formula & functional & remark & result \\
\hline
interface between TiIr and c-BN(110) & r²SCAN with HSE06 band edges & this method failed its lab check & electron barrier 3.13 eV; hole barrier 2.65 eV \\
hexagonal C(0001)/monoclinic Ta2O5(100) interface & r²SCAN+rVV10 & this method failed a lab check: work of separation & work of separation 0.31 J/m² \\
interface between Sn and AlGaN2(10-10) & r2SCAN meta-GGA & - & interface energy 1.50 J/m² \\
Al3Zr deposited on a-HfO2 & r²SCAN with HSE06 band edges & a learned potential made the glass; doubtful & hole barrier 4.418 eV \\
Fm-3m LaMg3(111) on Pa-3 RuTe2(111) & r²SCAN+rVV10 & this method failed a lab check: work of separation & work of separation 3.33 J/m² \\
interface of GaAsSb (Sb content 75%) with In0.25Al0.25Ga0.5As, (001) orientation, at the in-plane lattice constant of InP & HSE06+SOC & - & electron barrier from the first layer into the second -0.267 eV; hole barrier from the first layer into the second 0.677 eV; computed first layer's gap 0.634 eV; computed second layer's gap 1.044 eV \\
cubic YZn(111)/hexagonal WSe2(0001) interface & r²SCAN+rVV10 & this method failed a lab check: work of separation & work of separation 0.90 J/m² \\
Fdd2 TiP2S6(100) on Pna21 ZnGeN2(010) & r²SCAN+rVV10 & - & work of separation 0.65 J/m²; shortest distance across 1.64 Å; interface dipole -0.25 eV \\
P63/mmc BaAgSb(0001) on P63/mmc InSe(0001) & r²SCAN+rVV10 & - & work of separation 0.57 J/m²; shortest distance across 3.17 Å; interface dipole -2.96 eV \\
monoclinic As2Te3(001)/orthorhombic Sr2PdO3(001) & r²SCAN+rVV10 with HSE06 band edges & - & valence offset (film less substrate) 0.95 eV; conduction offset (film less substrate) -0.41 eV \\
Al(111) on Y2SiO5(001) (X2 oxyorthosilicate structure) & r²SCAN+rVV10 with HSE06 band edges & - & electron barrier 2.45 eV \\
interface of GaAs with In0.1875Al0.5Ga0.3125As0.4375P0.5625, (001) orientation, at the in-plane lattice constant of GaAs & HSE06+SOC & - & electron barrier from the first layer into the second 0.172 eV; hole barrier from the first layer into the second 0.514 eV; computed first layer's gap 1.304 eV; computed second layer's gap 1.991 eV \\